{"formula": "InGaZnO4 in the amorphous phase", "case": "In atom (neighbours O at 2.10, 2.12, 2.15, 2.23 and 2.36 Å; nearest metal Ga at 3.05 Å; 2.17 Å from the defect) with the most spin in its sphere at an O vacancy (charge +1; the missing O was bonded to 3 In and 1 Ga; nearest metals In at 2.1 Å, In at 2.2 Å, In at 2.3 Å, Ga at 2.3 Å and Ga at 3.3 Å)", "xc": "HSE06 on r2SCAN geometries", "remark": "not checked against measurements; a learned potential made the glass; it may ionize in a larger cell; this method's Ga and In couplings were 30 to 70% too small in two measured radicals; the isotropic part lacks core polarization; this form is never the stable one in HSE06", "isotropic hyperfine constant A_iso of ¹¹⁵In [MHz]": 1926, "¹¹⁵In hyperfine interaction along the principal axis of weakest coupling [MHz]": 1875, "principal hyperfine parameter Aii of ¹¹⁵In (second largest in magnitude) [MHz]": 1878, "A_max(¹¹⁵In) (hyperfine principal value of largest magnitude) [MHz]": 2024}